{"formula": "Sn3PtCa6", "sg": "#71", "xc": "DFT (r2SCAN)", "volume [Å³ per atom]": 29.7}
{"formula": "Mn3O2F4", "sg": "#92", "xc": "r2SCAN+U", "net moment [μB per atom]": 1.44}
{"formula": "Ga2Pd3Ba", "sg": "#74", "xc": "DFT (r2SCAN)", "net moment [μB per atom]": 0.00}
{"formula": "InNbRu2", "sg": "#225", "xc": "DFT (r2SCAN)", "volume [Å³ per atom]": 15.9}
{"formula": "Tl2O", "sg": "P42/nmc", "xc": "r2SCAN+rVV10", "density [g/cm³]": 9.46, "energy above competing phases [meV/atom]": 99, "cohesive energy [eV/atom]": 3.10, "experimental value": "Tl2O (R-3m): density 10.45 g/cm³, cohesive energy 2.69 eV per atom (heats of formation)"}
{"formula": "VCsTeO6", "sg": "#74", "xc": "DFT (r2SCAN)", "energy of formation [eV per atom]": -1.86}
{"formula": "Mn2MgSb2", "sg": "#164", "xc": "hybrid DFT (HSE06)", "computed least direct gap [eV]": 1.20}
{"formula": "ZrMn6Sn4Ge2", "sg": "P6/mmm", "xc": "DFT (r2SCAN)", "density [g/cm³]": 7.84, "energy above competing phases [meV/atom]": 125, "cohesive energy [eV/atom]": 3.63, "states at Fermi level [per eV per atom]": 0.63}
{"formula": "Be2NaKF6", "sg": "#15", "xc": "DFT (r2SCAN)", "density [g/cm³]": 2.64, "energy above competing phases [meV/atom]": -2, "cohesive energy [eV/atom]": 4.84}
{"formula": "NaSrAs", "sg": "P-62m", "xc": "HSEsol", "energy of formation [eV per atom]": -0.99}
{"formula": "Pt2MgLi", "sg": "#139", "xc": "DFT (r2SCAN)", "volume [Å³ per atom]": 14.5}
{"formula": "Ni2NbSi2", "sg": "#139", "xc": "r2SCAN+rVV10", "density [g/cm³]": 6.98, "energy above competing phases [meV/atom]": 45, "cohesive energy [eV/atom]": 5.86, "states at Fermi level [per eV per atom]": 0.50}